{"compound": "Cu3Ru3Ir2", "space_group": "P-3m1", "method": "r²SCAN", "formation enthalpy [eV per atom]": 0.1}
{"compound": "rhombohedral In7Te10", "space_group": "No. 155", "method": "PET-OMat-S+D3(BJ) (machine-learned potential)", "formation enthalpy [eV per atom]": -0.3}
{"compound": "hexagonal Ca3RhIn3Ge2", "space_group": "No. 189", "method": "MACE-MPA-0 (machine-learned potential)", "formation enthalpy [eV per atom]": -0.6}
{"compound": "In2AlAs2Sb", "space_group": "Cm", "method": "r²SCAN", "formation enthalpy [eV per atom]": -0.4}
{"compound": "tetragonal Sn2SiGe3", "space_group": "No. 119", "method": "GGA-PBEsol", "formation enthalpy [eV per atom]": 0.1}
{"compound": "Nb2MnFe2Al", "space_group": "Cmcm", "method": "r²SCAN", "formation enthalpy [eV per atom]": -0.2}
{"compound": "monoclinic Mo3Re2S7Te3", "space_group": "No. 8", "system": "two-dimensional structure, 1L", "method": "SOGGA", "remark": "doubtful: it includes the strain energy of another functional's geometry", "formation enthalpy [eV per atom]": -0.5}
{"compound": "orthorhombic RbCuMnTeS", "space_group": "No. 20", "method": "PET-OMat-S (machine-learned potential)", "remark": "not the ground state", "formation enthalpy [eV per atom]": -0.6}
{"compound": "Ba3Pb5", "space_group": "Cmcm", "method": "GGA-PBEsol", "formation enthalpy [eV per atom]": -0.6}
{"compound": "Y2PtIn", "space_group": "P4/mmm", "method": "PET-OMat-S (machine-learned potential)", "formation enthalpy [eV per atom]": -0.9}
{"compound": "monoclinic Ge5Si", "space_group": "No. 12", "method": "PET-OMAD-S (machine-learned potential)", "formation enthalpy [eV per atom]": 0.0}
{"compound": "monoclinic Sr2ZrSnO6", "space_group": "No. 14", "method": "r²SCAN+D3(BJ)-ATM", "formation enthalpy [eV per atom]": -3.1}
{"compound": "rhombohedral Cs5CuBi2", "space_group": "No. 166", "method": "GGA-PBEsol", "formation enthalpy [eV per atom]": -0.3}
{"compound": "Pt2Zn4AlSi", "space_group": "P-6m2", "method": "HSE06", "remark": "doubtful: it includes the strain energy of another functional's geometry", "formation enthalpy [eV per atom]": -0.6}
{"compound": "tetragonal WIr2In", "space_group": "No. 123", "method": "OFR2", "remark": "doubtful: it includes the strain energy of another functional's geometry", "formation enthalpy [eV per atom]": -0.2}
{"compound": "orthorhombic Ca2LaRh", "space_group": "No. 63", "method": "r²SCAN+SOC", "remark": "doubtful: it includes the strain energy of another functional's geometry", "formation enthalpy [eV per atom]": -0.4}
{"compound": "monoclinic RuBiSb", "space_group": "No. 14", "method": "AM05", "remark": "doubtful: it includes the strain energy of another functional's geometry", "formation enthalpy [eV per atom]": 0.0}
{"compound": "tetragonal TiRu3RhAl3", "space_group": "No. 99", "method": "r²SCAN", "formation enthalpy [eV per atom]": -0.9}
{"compound": "orthorhombic MoSeTe", "space_group": "No. 58", "method": "r²SCAN", "remark": "doubtful: it includes the strain energy of another functional's geometry", "formation enthalpy [eV per atom]": -0.5}
{"compound": "monoclinic Sc3Ag2Ga4", "space_group": "No. 12", "method": "r²SCAN+rVV10", "formation enthalpy [eV per atom]": -0.5}
{"compound": "HfSnS2Te2", "space_group": "P2/m", "method": "PET-OMat-S (machine-learned potential)", "remark": "doubtful: it includes the strain energy of another functional's geometry", "formation enthalpy [eV per atom]": -0.6}
{"compound": "tetragonal HfFe2Al", "space_group": "No. 123", "method": "BEEF-vdW", "formation enthalpy [eV per atom]": -0.3}
{"compound": "monoclinic ordered Rb2Se0.25S0.25Te0.5", "space_group": "No. 10", "method": "r²SCAN", "formation enthalpy [eV per atom]": -1.2}
{"compound": "tetragonal Sc5Pt4Sn", "space_group": "No. 123", "method": "PET-OMat-S (machine-learned potential)", "formation enthalpy [eV per atom]": -1.1}